Simulation summary

Crystal; Space group; Case; Method; Calculated band gap [eV]
La₃YPSbBi₂; Pm; -; DFT-HSE06; 0.00
BaN₆; Fddd; -; B3LYP+SOC; 5.27
VPdGa₂; P4/mmm; -; DFT-HSE06; 0.00
Ir₄SO₃Cl₄; P3m1; -; DD-PBE0; 1.95
Cu₂HgGeS₂Te₂; Fmm2; +1.6% equibiaxial strain in (010); PBEsol+D3(BJ); 0.00
In2GeSTe2; P3m1; -; AM05; 0.00
Y₂Sc₃In₂N₇; R3m; -; DFT-HSE06; 1.66
LiInSSe; I2₁2₁2₁; +3% [100] uniaxial strain, lateral dimensions fixed; DFT-PBEsol; 1.82